r²SCAN, at 300 K with vibrations predicts that Sn2Ni4Pr (space group I4/mcm) has a r2SCAN volume at room temperature including vibrational effects of 16.77 A^3/atom.
r²SCAN, at 300 K with vibrations predicts that Cd5NiLu (space group Cmcm) has a r2SCAN volume at room temperature including vibrational effects of 20.41 A^3/atom.
r²SCAN, at 300 K with vibrations predicts that Sn4Ni8ScTm3 (space group Pmm2) has a r2SCAN volume at room temperature including vibrational effects of 16.83 A^3/atom.
r²SCAN, at 300 K with vibrations gives RuSbAs (space group Pmn21) a r2SCAN volume at room temperature including vibrational effects of 19.29 A^3/atom.
r²SCAN, at 300 K with vibrations predicts that BeNa12Te3F8 (space group I-43m) has a r2SCAN volume at room temperature including vibrational effects of 17.90 A^3/atom.
r²SCAN, at 300 K with vibrations gives ScHTe (space group P-6m2) a r2SCAN volume at room temperature including vibrational effects of 17.07 A^3/atom.
r²SCAN, at 300 K with vibrations gives GeSi2O6 (space group P21/c) a r2SCAN volume at room temperature including vibrational effects of 13.17 A^3/atom.
r²SCAN, at 300 K with vibrations predicts that YRu2B2 (space group Fddd) has a r2SCAN volume at room temperature including vibrational effects of 14.37 A^3/atom.